Task: estimate the DFT-r2SCAN result for Au2SiSb (R3m).
Answer: formation enthalpy 0.1 eV/atom

Q: What does r²SCAN+SOC give for MgAu5Al (P4/mmm)?
A: The formation enthalpy is -0.4 eV/atom.

Q: What does DFT-r2SCAN give for Cs3RbPd2Te4 (C2)?
A: The formation enthalpy is -1.0 eV/atom.

Q: What does SCAN give for ordered In0.75Al0.25P0.75Sb0.25 (R3m) (remark: doubtful: it includes the strain energy of another functional's geometry)?
A: The formation enthalpy is -0.3 eV/atom.

Q: What does SevenNet-0 (machine-learned potential) give for NaBaAgHfSe4 (I-4)?
A: The formation enthalpy is -1.2 eV/atom.

Q: What does WC give for ordered Zr0.5Ti0.5PdCuAl (P-4m2) (remark: doubtful: it includes the strain energy of another functional's geometry)?
A: The formation enthalpy is -0.6 eV/atom.

Task: estimate the PBEsol+D3 result for ordered Mg0.75Zn0.25O (P4/mmm).
Answer: formation enthalpy -2.5 eV/atom

Task: estimate the optB88-vdW result for YRh2Ga3 (P6/mmm) (remark: doubtful: it includes the strain energy of another functional's geometry).
Answer: formation enthalpy -0.7 eV/atom

Q: What does DFT-r2SCAN give for SnPb3Cl8 (Cm)?
A: The formation enthalpy is -1.3 eV/atom.

Task: estimate the vdW-DF2 result for Sr2Pt3Sn (R-3m).
Answer: formation enthalpy -0.9 eV/atom

Task: estimate the DFT-HSE06 result for SrScAgTe3 (Cmcm).
Answer: formation enthalpy -1.3 eV/atom

Q: What does DFT (LDA) give for ZrTe2Se (P2_1/m) (remark: doubtful: it includes the strain energy of another functional's geometry)?
A: The formation enthalpy is -0.8 eV/atom.

Task: estimate the MACE-MPA-0 (machine-learned potential) result for CeSn3O8 (Pm-3m).
Answer: formation enthalpy -2.0 eV/atom

Task: estimate the r²SCAN+SOC result for Li3VS3Se (R3m).
Answer: formation enthalpy -1.2 eV/atom

Q: What does OFR2 give for ordered Zr0.5Ti0.5Te3 (Pm) (remark: doubtful: it includes the strain energy of another functional's geometry)?
A: The formation enthalpy is -0.6 eV/atom.

Task: estimate the MS0 result for ScZrF6 (Fm-3m).
Answer: formation enthalpy -3.7 eV/atom

Q: What does MACE-MPA-0 (machine-learned potential) give for InGa2BSb4 (R3m)?
A: The formation enthalpy is 0.1 eV/atom.

Task: estimate the DFT (LDA) result for Be4SeO7 (F-43m).
Answer: formation enthalpy -2.2 eV/atom

Task: estimate the BEEF-vdW result for ordered K3Au2Br0.5Cl0.5 (I4/mmm).
Answer: formation enthalpy -0.9 eV/atom

Q: What does DFT-HSE06 give for ordered CaGe2As0.5P1.5 (Pm) (remark: doubtful: it includes the strain energy of another functional's geometry)?
A: The formation enthalpy is -0.4 eV/atom.

Q: What does DFT-PBEsol give for HfAuCuZn (F-43m)?
A: The formation enthalpy is -0.3 eV/atom.

Q: What does RPA@r²SCAN give for LaZrCo2Ge2 (P-3m1)?
A: The formation enthalpy is -0.6 eV/atom.

Q: What does vdW-DF3-opt2 give for Nb2S5 (C2/c) (remark: doubtful: it includes the strain energy of another functional's geometry)?
A: The formation enthalpy is -0.9 eV/atom.

Q: What does DFT-PBEsol give for Sc4Al3N7 (R3m)?
A: The formation enthalpy is -1.7 eV/atom.